Calculated properties

With RPBE on rescaled r2SCAN geometries, we obtain for the I–vacancy complex in Al [Fm-3m] (I neighboring 12 Al, incl. vacancy formation, μ_I from HI with H2 as product) (remark: not checked against measurements) a dissolution energy neglecting zero-point vibrations of 3.14 eV and a ΔE_sol (with r2SCAN ZPE correction) of 3.16 eV.